Within DD-PBE0 on HSE06 geometries, a pair made of a vacancy on the O sublattice and P on the Si site in zircon (ZrSiO<sub>4</sub>) (charge 0, spin 1/2, about Cs symmetry, nucleus: Si with 4 O at 1.63 Å, 3.62 Å from the atom with the most spin) (remark: the isotropic part lacks core polarization) is found to have an A<sub>iso</sub>(²⁹Si) of -28.8 MHz and an axial spin-dipolar term b of the ²⁹Si A-tensor (A∥ = a<sub>iso</sub> + 2b) of -0.87 MHz.
Within HSE06, interstitial oxygen near the interface between amorphous HfO<sub>2</sub> and the underlying amorphous Al<sub>2</sub>O<sub>3</sub> (amorphous Al<sub>2</sub>O<sub>3</sub> layer, 0.9 Å away from interface 2, bonded to 2 oxygen when the charge is +2, and to 2 aluminum and 2 hafnium when it is -2) (remark: one site in one model; the defect moves or rebonds away from this site) is found to have a spin-only total magnetic moment of the supercell, charge state 0 of 0.00 Bohr magnetons, a d(O–Al), shortest bond of the O atom, q = 0 of 1.772 Å and an atomic charge of O in the intrinsic atomic orbital basis, charge state 0 of -0.84 e.
Argon trapped by the nitrogen vacancy in N1 Zr1 (space group Fm-3m, no. 225) (Ar adjacent to 6 Zr and 12 N) was studied in r2SCAN (remark: not checked against measurements; the small cell strains the interstitial, raising its energy), where its vacancy trapping energy of interstitial argon neglecting zero-point energy (positive when trapping is favorable) equals 4.34 eV and its vacancy trapping energy of interstitial argon with zero-point correction (positive when trapping is favorable) equals 4.36 eV.
Within r2SCAN, an O atom (bonded to 2 Ga and 1 Zn; 3.39 Å from the defect) at an O vacancy holding one H (charge +1; as H on metal; the missing O was bonded to 2 Ga and 1 Zn; nearest metals Ga at 1.8 Å, Ga at 2.2 Å, Zn at 2.4 Å, Ga at 2.9 Å and Ga at 3.1 Å) in Ga-Zn-O in the amorphous phase (Ga:Zn at. ratio 5:1) (remark: not checked against measurements; a learned potential made the glass; without the cell's charged background, about 0.2 eV higher per unit of positive charge; with the core hole its sign may differ) is found to have an O 1s XPS binding energy shift (initial-state approximation) referenced to the mean of all O sites in the defect-free film of -0.07 eV and an initial-state O 1s core-level binding energy shift relative to the same atom in the defect-free structure of 0.09 eV.
Within HSE06 on r2SCAN geometries, an O atom (bonded to 3 In and 1 Ga; 2.48 Å from the defect) at an O vacancy holding one H (charge -1; as H on metal; the missing O was bonded to 3 In and 1 Zn; nearest metals Zn at 1.7 Å, In at 1.9 Å, In at 2.0 Å, In at 2.4 Å and Ga at 3.7 Å) in a-In–Ga–Zn–O with cation ratio In:Ga:Zn = 2:1:1 (remark: such values missed their lab check; a learned potential made the glass; it may ionize in a larger cell; metals trap two of the electrons, and in HSE06 such forms are almost never as stable as charge +1) is found to have an electric quadrupole coupling constant C_Q of the O-17 nucleus of -2.20 MHz.
the aqueous reaction HF + H16Ge10 (SMILES [GeH2]1[GeH]2[GeH2][GeH]3[GeH2][GeH]1[GeH2][GeH]([GeH2]2)[GeH2]3) → H17FGe10 (SMILES [F][GeH2][GeH]1[GeH2][GeH]2[GeH2][GeH2][GeH2][GeH]([GeH2]1)[GeH2]2) (undissociated molecules at 1 mol/L in pure water, no explicit solvent) was studied in LC-ωPBE-D3(BJ)/SMD//B3LYP-D4 (remark: checked against only a few measurements; the continuum hydrates HF too weakly), where its Δ<sub>r</sub>G(25 °C) equals 20.1 kJ/mol.
Within RPBE, ScN (space group Fm-3m) (in tension along [111], other stresses relaxed) (remark: the same calculation in r2SCAN missed its lab check; in r2SCAN an instability sets in before the peak) is found to have a theoretical tensile strength, taken at the first true-stress peak of 78.5 GPa.
The reaction Si-CH3 + HBr → Si-Br + CH4 of one molecule with one Si-CH3 bond in organosilicate glass (SiCOH) with CH3/Si = 1 (Si<sub>22</sub>C<sub>22</sub>O<sub>33</sub>H<sub>66</sub> model) (site selected for a low-lying product state, Si–C distance 1.85 Å, first shell of 2 O and 2 C for the attacked Si, 3 H and 1 Si for the leaving C, Si–C–neighbor angles 111°, 111°, 112°) was studied in transition-state theory on r2SCAN+rVV10 (remark: not checked against measurements; the glass is a bond-switching model; may be several orders of magnitude too high; no tunnelling or back reaction), where its log10 of the rate constant in s⁻¹ from the pre-reaction complex at 25 °C equals -12.0 and its log10 per-bond rate (s⁻¹, equilibrated with 1 bar of gas, 25 °C) equals -13.8.
A pair made of W on the Hf site and Al on the Zr site in ordered Hf<sub>0.5</sub>Zr<sub>0.5</sub>O<sub>2</sub> (space group Pc, no. 7) (polar orthorhombic phase, Hf and Zr in alternate (001) planes, charge +2, spin 1/2, about C1 symmetry, nucleus: Al with 6 O at 1.92 to 1.99 Å, part of the defect, 1.93 Å from the atom with the most spin) was studied in r2SCAN on HSE06 geometries, where its aluminum-27 nuclear quadrupole coupling eQV_zz/h equals 3.17 MHz and its site spin magnetisation (Voronoi-cell integration) equals -0.009 electrons.
The reaction O-H* + (O)2Al(OiPr)* → (O)3Al* + iPrOH (later ligand exchange; following O-H* + AlMe2(OiPr) → O-AlMe(OiPr)* + CH4 and then O-H* + O-AlMe(OiPr)* → (O)2Al(OiPr)* + CH4; the grafted Al is bonded to two O and one OH of the surface) on hydroxylated α-Al<sub>2</sub>O<sub>3</sub>(0001) surface (15.3 bridging OH nm⁻²) (1.37 nm² surface cell) was studied in transition-state theory on ωB97M-V//r2SCAN+rVV10 (remark: r2SCAN+rVV10 missed its lab check on barriers; the products lie above the transition state), where its log10 of the rate constant in s⁻¹ at 100 °C equals 2.9, its log10 of the rate constant in s⁻¹ at 200 °C equals 5.0, its log10 of the rate constant in s⁻¹ at 300 °C equals 6.4 and its log10 of the rate constant in s⁻¹ at 400 °C equals 7.4.
Within PBE0-D3(BJ)/SMD//B3LYP-D4, HCl-mediated In–O bond scission in [In(OH)<sub>3</sub>–OSi(OH)<sub>3</sub>]⁻ (In silicate cluster model) in water (3 additional explicit water molecules, 1 M preassociated etchant, incoming ligand binds to the metal first) (remark: this method missed its lab check; the change with temperature is unreliable; the metal has fewer neighbors than in many solids, so may react far more easily than its film; the metal may hold too few waters; ωB97M-V's barriers on metals are below measured ones; forms with a further bridge, which can be much lower, were left out) is found to have a log10 of the per-bond transition state theory rate in s⁻¹ at 80 °C with 1 M preformed etchant complex of 9.6.
Within r2SCAN, interstitial Nb diffusion in B2 Zr1 (space group P6/mmm, no. 191) (remark: not checked against measurements; may not be converged with the cell's size) is found to have a solution energy at the highest saddle point, relative to bulk Nb of 14.67 eV.
the Pt(111)/Pca2_1-Hf<sub>0.5</sub>Zr<sub>0.5</sub>O<sub>2</sub>(111)/Pt(111) junction in short circuit (6 cation planes thick, ordered alloy, fcc Pt strained to fit the film, abrupt single-domain model, polarization counted from cubic fluorite, with 1/2 O removed and 1/2 N added for each outermost cation at its top interface, polarized toward the top interface, planes counted from the interface that the polarization points away from) was studied in r2SCAN+rVV10 (remark: not checked against measurements; an electrode reconstructed), where its average Bader charge of the cations in cation plane 1 equals 2.62 e, its average Bader charge of the cations in cation plane 2 equals 2.67 e, its average Bader charge of the cations in cation plane 3 equals 2.67 e, its average Bader charge of the cations in cation plane 4 equals 2.67 e, its average Bader charge of the cations in cation plane 5 equals 2.67 e and its average Bader charge of the cations in cation plane 6 equals 2.53 e.
the surface step AlH<sub>3</sub>(N(CH<sub>3</sub>)<sub>3</sub>)* → H* + AlH<sub>2</sub>(N(CH<sub>3</sub>)<sub>3</sub>)* on O-precovered Ru(0001) (9.8 O per nm²) (surface cell area 1.02 nm²) was studied in harmonic transition-state theory on rev-vdW-DF2 (remark: this method missed its lab check on clean surfaces' barriers; the layer rearranges into a higher form than its reference, and a lower one may exist; any barrier to entering the layer is left out; may be too fast, as any rise to the separated fragments isn't counted), where its log10 γ (reaction probability per gas-phase collision with the surface, no blocking by the layer, 300 °C) equals 0.0.
An O atom (bonded to 3 In and 1 Ga; 2.65 Å from the defect) at an O vacancy holding one H (charge -1; as H on metal; the missing O was bonded to 2 Ga; nearest metals Ga at 1.9 Å, Ga at 2.3 Å, Zn at 2.6 Å, Ga at 2.9 Å and Zn at 3.0 Å) in a-In–Ga–Zn–O with cation ratio In:Ga:Zn = 1:4:1 was studied in r2SCAN (remark: not checked against measurements; a learned potential made the glass; metals trap two of the electrons, and in HSE06 such forms are almost never as stable as charge +1; without the cell's charged background, about 0.2 eV higher per unit of positive charge; with the core hole its sign may differ), where its O 1s XPS binding energy shift (initial-state approximation) referenced to the mean of all O sites in the defect-free film equals -0.06 eV and its initial-state O 1s core-level binding energy shift relative to the same atom in the defect-free structure equals 0.01 eV.
Within RPBE, a Ga dangling bond back-bonded to three As atoms near the Al<sub>2</sub>O<sub>3</sub>/In<sub>0.5</sub>Ga<sub>0.5</sub>As(110) interface (0.8 Å into the In0.5Ga0.5As from interface 2, the lower (110) face of In0.5Ga0.5As against Al2O3, total charge 0, reaction: Ga• + H2 → Ga-H + H) (remark: one path at one site in one model; may include a change elsewhere in the stack; not checked against measurements) is found to have an asymptotic reaction energy (separated reactants to separated products) of 1.77 eV.